When a C atom (bonded to 3 H and C; one of 4 alike) of intact adsorbed (di-sec-butylamino)silane on Cu(111) (clean surface) (coverage 1.14 per nm²) is calculated with r2SCAN ΔSCF on r2SCAN+rVV10 geometries (remark: its lab check passed, but had no case like this; the hole is probably overscreened in this small cell), the C 1s binding energy (referenced to the Fermi level, calibrated to one measured line) is 285.08 eV.

When a C atom (in CHO2, which has no bond to the surface; bonded to H and 2 O) of reacted HCOOH (split into CHO2 (with no bond to the surface) and H (on N)) on GaN(0001) with its top Ga layer fully capped by NH2 and NH3 in a 3:1 ratio (coverage 0.95 per nm²) is calculated with r2SCAN ΔSCF on r2SCAN+rVV10 geometries (remark: its lab check passed, but had no case like this; the slab has an unscreened polarization field; the slab's own field lowers the top's lines by roughly 0.2 eV against the substrate's; other products may be lower; less sure, as electrons probably drifted into a level that the hole pulls down), the BE(C 1s) relative to E_vac of the surface prior to adsorption (single-line experimental calibration) is 291.65 eV.

When a C atom (bonded to H and 2 C; one of 5 alike) of intact adsorbed (benzene)(1,3-cyclohexadiene)ruthenium on Ru(0001), with a quarter layer of O in hcp hollows (2×2) (coverage 0.99 per nm²) is calculated with PBEsol ΔSCF on r2SCAN+rVV10 geometries (remark: its lab check passed, but had no case like this; partly dissociated, with a bond stretched by over 18%; at best metastable, as a reacted form is lower), the C 1s binding energy (referenced to the Fermi level, calibrated to one measured line) is 284.05 eV.

When a C atom (bonded to O and 2 C) of intact adsorbed hexafluoroacetylacetone (enol) on pristine In0.5Ga0.5As (110) facet (coverage 0.69 per nm²) is calculated with HSE06 ΔSCF on r2SCAN+rVV10 geometries (remark: its lab check passed, but had no case like this; the alloy is an ordered stand-in; less sure, as electrons probably drifted into a level that the hole pulls down), the BE(C 1s) relative to E_vac of the surface prior to adsorption (single-line experimental calibration) is 291.09 eV.

We ran PBEsol ΔSCF on r2SCAN+rVV10 geometries on a C atom (bonded to 2 C and N, and to Ta of the surface) of intact adsorbed aniline on Ta(110) (clean surface) (coverage 0.81 per nm²) (remark: its lab check passed, but had no case like this) and found that its C 1s binding energy (referenced to the Fermi level, calibrated to one measured line) is 286.12 eV.

We ran r2SCAN ΔSCF on r2SCAN+rVV10 geometries on a C atom (in CH2; bonded to 2 H, and to 3 W of the surface) of the adsorbed product of the step Me* → CH2* + H* (earlier: Me is adsorbed alone) on W(110) (clean surface) (coverage 0.88 per nm²) (remark: its lab check passed, but had no case like this; the product may have lower forms) and found that its C 1s binding energy (referenced to the Fermi level, calibrated to one measured line) is 283.55 eV.

When a C atom (bonded to H and 2 C) of intact adsorbed hexafluoroacetylacetone (enol) on bare AlN(10-10) (coverage 1.08 per nm²) is calculated with HSE06 ΔSCF on r2SCAN+rVV10 geometries (remark: its lab check passed, but had no case like this; at best metastable, as a reacted form is lower), the BE(C 1s) relative to E_vac of the surface prior to adsorption (single-line experimental calibration) is 289.68 eV.

We ran HSE06 ΔSCF on r2SCAN+rVV10 geometries on a C atom (in C6H15O3Si; bonded to 3 H and C; one of 3 alike) of reacted Si(OEt)4 (split into C6H15O3Si (on Hf and O) and C2H5O (on Hf)) on bare monoclinic HfO2(001) (coverage 0.95 per nm²) (remark: its lab check passed, but had no case like this; the surface is metastable, as it has a lower form; other products may be lower) and found that its BE(C 1s) relative to E_vac of the surface prior to adsorption (single-line experimental calibration) is 291.11 eV.

When a C atom (in C12H29N3Ta; bonded to 2 H, N and C; one of 4 alike) of reacted Ta(NtBu)(NEt2)3 (split into C12H29N3Ta (on O and Zr) and C4H10N (on Zr)) on bare monoclinic ZrO2(-111) (coverage 0.56 per nm²) is calculated with PBEsol ΔSCF on r2SCAN+rVV10 geometries (remark: its lab check passed, but had no case like this; other products may be lower), the BE(C 1s) relative to E_vac of the surface prior to adsorption (single-line experimental calibration) is 291.15 eV.

When a C atom (in C5H7O2; bonded to 3 H and C; one of 2 alike) of reacted acetylacetone (enol) (split into C5H7O2 (on La) and H (on O)) on hydroxylated h-La2O3(0001) with 10.0 OH nm⁻² (coverage 0.83 per nm²) is calculated with HSE06 ΔSCF on r2SCAN+rVV10 geometries (remark: its lab check passed, but had no case like this; one of several forms of this termination; the surface is metastable, as it has a lower form; other products may be lower; a little less sure, as it converged slowly), the BE(C 1s) relative to E_vac of the surface prior to adsorption (single-line experimental calibration) is 289.22 eV.

We ran PBEsol ΔSCF on r2SCAN+rVV10 geometries on a C atom (bonded to 3 H and C; one of 6 alike) of intact adsorbed SiH2(NHtBu)2 on clean Si(100)-p(2×2) surface with asymmetric dimers (coverage 0.42 per nm²) (remark: its lab check passed, but had no case like this; at best metastable, as a reacted form is lower) and found that its BE(C 1s) relative to E_vac of the surface prior to adsorption (single-line experimental calibration) is 289.56 eV.

We ran PBEsol ΔSCF on r2SCAN+rVV10 geometries on a C atom (in C11H24N3Zr; bonded to H, 2 C and Zr; one of 5 alike) of reacted ZrCp(NMe2)3 (turned into C11H24N3Zr (with H from the slab, on O)) on amorphous Al2O3 with 7.2 OH per nm² (coverage 0.45 per nm²) (remark: its lab check passed, but had no case like this; one small patch, and a learned potential made the glass; the surface is metastable, as it has a lower form; other products may be lower) and found that its BE(C 1s) relative to E_vac of the surface prior to adsorption (single-line experimental calibration) is 290.37 eV.